Computed values

formula & symmetry & case & theory & result \\
\hline
lithium monouranate & C2/m, #12 & temperature: 300 & Boltzmann equation in PET-OMat, on a structure that the potential relaxed and DFT didn't & relative coherence contribution to the lattice thermal conductivity at 300 K (BTE, machine-learned potential) 5 %; fraction of the scattering of heat-carrying phonons arising from four-phonon (4ph) processes at 300 K in a Boltzmann transport calculation with a machine learning interatomic potential (MLIP) 6 %; Λ at κ_cum/κL = 0.5 (MLP-based phonon BTE, 300 K) 33.7 nm \\
Li6NiZn2Si3 & Imm2, #44 & - & PBEsol & calculated Eg 0.00 eV \\
SrCu2Si2 & I4/mmm & - & r²SCAN, for the best-conducting or the mean polarisation & lowest plasmon energy ħω_p (highest-conductivity or averaged polarization) 14.39 eV \\
KH2Cl3 & Imm2, #44 & - & r²SCAN+rVV10 & average volume per atom 22.2 Å³/atom \\